We ran r2SCAN+rVV10//rev-vdW-DF2 on the reaction SiClN(CH3)2* → N(CH3)2* + SiCl* on Ni/Si-terminated NiSi(010) (axes b < a < c) (remark: not checked against measurements) and found that its energy change of the surface reaction, each species adsorbed on its own is 0.19 eV.
We ran optB88-vdW//rev-vdW-DF2 on the surface reaction AlFI3* → AlFI2* + I* on aluminum-terminated D023-ZrAl3(110) (remark: this method puts whole depositions too far uphill) and found that its energy change of the surface reaction, each species adsorbed on its own is -1.09 eV.
When the reaction As-Se + H2 → As-H + H-Se of one molecule with one As-Se bond in amorphous phase of As2Se3 (average of 3 typical bonds) is calculated with r2SCAN on r2SCAN+rVV10 geometries (remark: the same calculation in r2SCAN+rVV10 missed its lab check on reaction energies; a learned potential made the glass; many such bonds gave no path; at some sites the attacked bond doesn't fully break), the energy of the product minus that of the free molecule plus the empty glass is 0.70 eV.
We ran rev-vdW-DF2 on the fragmentation of surface-bound SiF2CH3 into CH3 and SiF2 adsorbates on ZrSi2(021) (Si as the terminating layer, unit cell edges c < a < b) (remark: not checked against measurements) and found that its energy change of the surface reaction, each species adsorbed on its own is -0.19 eV.
When the etch step *Ru + *I → RuI(g) (the Ru is an adatom, and takes I from the terrace) on Ru(0001) + 1.0 I nm⁻² (terrace) (surface area of 1.01 nm² per cell) is calculated with RPBE//r2SCAN+rVV10 (remark: not checked against measurements; its electronic state is in doubt), the ΔE_rxn before desorption of the products is 0.32 eV.
We ran RPBE//rev-vdW-DF2 on H abstraction from H2O* to give OH* and H* on Mo(110) bearing 1.7 PhEt per nm² (1.75 nm² cell, PhEt: ethylbenzene) (remark: not checked against measurements; the search may have missed a lower arrangement of the layer) and found that its energy change of the surface reaction, each species adsorbed on its own is -1.02 eV.
We ran RPBE//rev-vdW-DF2 on the reaction CHC* → CH* + C* on Al/Ru-terminated RuAl(110) (remark: not checked against measurements) and found that its energy change of the surface reaction, each species adsorbed on its own is -0.44 eV.
We ran RPBE//r2SCAN+rVV10 on the ligand transfer F* + CF3COOH → CF3COO* + HF, which hands CF3COO to a top Li atom (originally bonded to 5 F) on LiF(100) (1.18 nm² cell) (remark: not checked against measurements; the ligand ends on another atom) and found that its ΔE_rxn (separated reactants → separated products) is 0.72 eV.